Simulation summary

Q: What does r2SCAN give for monoclinic ordered Mg0.6Zn0.1Cd0.3 (Cm) (remark: doubtful: the cell and its end members may not have kept one structure)?
A: The alloy formation enthalpy from the Immm parent compounds Mg3Zn2 and Mg3Cd2 is 7.593 meV/atom.